DFT results

With PBEsol, we obtain for Y2ZnSi (C2/m, no. 12) a mean atomic volume of 21 Å3/atom.

Calculations on CaMg2Y3 (P4/mmm, no. 123) with r2SCAN yield a mean atomic volume of 31 Å3/atom.

With HSE12s, we obtain for GaI2 (C2) a calculated energy gap of 3.4 eV.

Calculations on a thin (100)-oriented layer of KAuBr3 (about 11 Å thick (on the ordered crystal's own axes)) with MS0 yield an ionisation energy of 5.3 eV.

With r2SCAN+SOC, we obtain for the (101) facet of Ba4SnP (P4/mmm, no. 123) (9.1 Å film) (remark: doubtful: it includes the strain energy of another functional's geometry) a surface energy per unit area of 0.4 J/m2.

With mBEEF, we obtain for the (001) facet of U2RhC2 (I4/mmm, no. 139) (6.2 Å film) (remark: doubtful) a work function Φ of 3.2 eV.

With LDA, we obtain for CaInAs (P4/nmm, no. 129) (remark: doubtful: it includes the strain energy of another functional's geometry) a formation energy of -0.7 eV per atom.

With BLYP, we obtain for Co on the Cu site in Y2CuTe (P21/m, no. 11) (1 in 8) (remark: doubtful: it includes the strain energy of another functional's geometry) an energy of substitution of -0.1 eV.

Calculations on TiIrSi (Pnma, no. 62) with OFR2 yield a density of electronic states g(E) within roughly 0.4 eV on either side of the Fermi level of 0.636 states/eV per atom.

With r2SCAN, we obtain for the (100) surface of TaIr5 (Cmmm) (3.9 Å film) a surface energy per unit area of 3.3 J/m2.

Calculations on the (110) facet of Pb2CdSeTe2 (C2/m, no. 12) (8.3 Å film) with PBEsol yield a surface energy per unit area of 0.3 J/m2.

With r2SCAN, we obtain for the (110) facet of Ca3ZrPd4 (P4/mmm, no. 123) (12.0 Å film) (remark: doubtful) a density of electronic states g(E) within roughly 0.2 eV on either side of the Fermi level of 0.521 states/eV per atom.

Calculations on a neutral missing Zr atom (next to 3 C and 3 N) in Hf2Zr3C2N3 (Cm, no. 8) (30-atom cell, from the pure elements) with PBEsol yield an energy of formation of 6.1 eV.

Calculations on Sb substituting for Si in Cr3Si (Pm-3n) (1 in 8) with r2SCAN yield an energy of substitution of 2.6 eV.

With LDA, we obtain for Pb on the In site (next to 1 P and 3 Sb) in InGaPSb (Cm, no. 8) (1 in 9) a calculated HOMO-LUMO energy gap ΔEHL of 0.000 eV.

With PBEsol, we obtain for the (110) facet of RbNa4I5 (C2/m, no. 12) (8.8 Å film) an ionisation energy of 5.8 eV.